Computed values

compound  case  method  remark  in-plane lattice parameter a constrained to the monolayer value [Å]  dipole potential step (upper vacuum relative to lower vacuum) [mV]  out-of-plane 2D polarisation (positive upwards) [pC/m]
WS<sub>2</sub> 6-layer with stacking sequence AbA/BcB/CaC/BcB/CaC/BcB  stacking listed bottom to top, anions in uppercase  rev-vdW-DF2  not checked against measurements  3.170  -61.0  -0.540